Calculated properties

Compound, System, Functional, Remark, Result
Al(CH2CHCH2)I2 adsorbed on Al/Co-terminated CoAl(110), -, RPBE//rev-vdW-DF2, "the same calculation in rev-vdW-DF2 missed its lab check; an adsorbate has partly split; close to its periodic image, so may depend on the cell's size; some starts fell apart, so it may be short-lived", "surface binding energy of the adsorbate, Eb (negative if bound) -1.49 eV; E_form using solid Al and CH4, HI and H2 gases as references 0.33 eV"
SiCl4_ads on copper (111), -, RPBE//rev-vdW-DF2, the same calculation in rev-vdW-DF2 missed its lab check, "surface binding energy of the adsorbate, Eb (negative if bound) 0.32 eV; formation energy referenced to gas-phase HCl, SiH4 and H2 -2.43 eV"
"Hf(NMe2)4 adsorbed on hydroxylated monoclinic HfO2(001), with 7.6 bridging OH per nm²", "non-dissociative adsorption, θ = 0.95 nm⁻²", HSE06-D3//r2SCAN+rVV10, "not checked against measurements; at best metastable, as a reacted form is lower in r2SCAN+rVV10", "adsorption energy, negative when adsorption is favourable -2.50 eV"
"N,N'-di-tert-butylacetamidine adsorbed on α-cristobalite SiO2(101) with 4.9 single silanols per nm²", "non-dissociative adsorption, θ = 0.61 nm⁻²", r2SCAN+rVV10, this method missed its lab check, "adsorption energy, negative when adsorption is favourable -1.22 eV"
"BuOH adsorbed on amorphous Si2N2O with 1.7 NH2, 3.4 OH and 3.4 NH per nm²", "coverage 0.85 per nm², intact", HSE06-D3//r2SCAN+rVV10, "not checked against measurements; one small patch, and a learned potential made the glass; the surface is metastable, as it has a lower form", "adsorption energy, negative when adsorption is favourable -1.11 eV"
aniline adsorbed on bare TiN(100), "non-dissociative adsorption, θ = 0.86 nm⁻²", RPA@PBEsol//r2SCAN+rVV10, not checked against measurements; the program warned about an electronic state, "adsorption energy, negative when adsorption is favourable -1.13 eV"
"TiBr4 adsorbed on Si(100)-(2×1), with one OH and one H on each dimer, and every OH on the same side of the row", "coverage 0.85 per nm², intact", HSE06-D3//r2SCAN+rVV10, not checked against measurements, "adsorption energy, negative when adsorption is favourable -1.06 eV"
"phenol adsorbed on Ru(0001), with a quarter layer of O in hcp hollows (2×2)", "non-dissociative adsorption, θ = 0.99 nm⁻²", rev-vdW-DF2, not checked against measurements, "adsorption energy, negative when adsorption is favourable -0.98 eV"
"SiMe3(NEt2) adsorbed on W(110), with half a layer of O in threefold hollows (2×1)", "coverage 0.88 per nm², intact", vdW-DF2, not checked against measurements, "adsorption energy, negative when adsorption is favourable -0.70 eV"
MoO2 adsorbed on Mo(110) precovered with 10.7 O per nm², 1.12 nm² cell, r2SCAN+rVV10//rev-vdW-DF2, "the same calculation in rev-vdW-DF2 missed its lab check on clean surfaces; the layer rearranges into a higher form than its reference, and a lower one may exist; the layer has a lower arrangement that the search missed", "surface binding energy of the adsorbate, Eb (negative if bound) -4.31 eV"
"atomic F adsorbed on hydroxylated anatase TiO2(001), with 4.7 terminal OH per nm²", 0.78 adsorbates per nm², HSE06-D3//r2SCAN+rVV10, not checked against measurements; the real surface's reconstruction is left out, "adsorption energy, negative when adsorption is favourable -1.52 eV; adsorption energy with respect to 1/2 F2(g) -0.75 eV"
AlMe2Cl adsorbed on β-Si3N4(0001) with 6.0 Si-H and 6.0 NH per nm², "non-dissociative adsorption, θ = 0.67 nm⁻²", RPA+rSE@PBEsol//r2SCAN+rVV10, "not checked against measurements; counts from the monomer, though the vapour can be largely dimers", "adsorption energy, negative when adsorption is favourable -1.14 eV"
NO adsorbed on Ni-terminated δ-Ni2Si(100) (axes b < a < c), -, rev-vdW-DF2, this method missed its lab check, "surface binding energy of the adsorbate, Eb (negative if bound) -2.17 eV; formation energy referenced to gas-phase NH3, H2O and H2 2.05 eV"
SiH4/GaN(10-10) adsorption system with a bare substrate, "non-dissociative adsorption, θ = 1.01 nm⁻²", rev-vdW-DF2//r2SCAN+rVV10, "not checked against measurements; at best metastable, as a reacted form is lower in r2SCAN+rVV10", "adsorption energy, negative when adsorption is favourable -0.43 eV"
Al(CH3)2F adsorbed on the (110) facet of Al3Ti with Al as the terminating layer, -, r2SCAN+rVV10//rev-vdW-DF2, "the same calculation in rev-vdW-DF2 missed its lab check; some starts fell apart, so it may be short-lived", "surface binding energy of the adsorbate, Eb (negative if bound) -1.55 eV; E_form using solid Al and CH4, HF and H2 gases as references -1.54 eV"
AlCl3 adsorbed on bare InP(110), "coverage 0.68 per nm², intact", RPA@PBEsol//r2SCAN+rVV10, "not checked against measurements; counts from the monomer, though the vapour can be largely dimers", "adsorption energy, negative when adsorption is favourable -2.11 eV"